With HSE, we obtain for PtCu5 in P2/m (remark: without LO-TO splitting) a highest optical phonon frequency at Γ of 246 1/cm.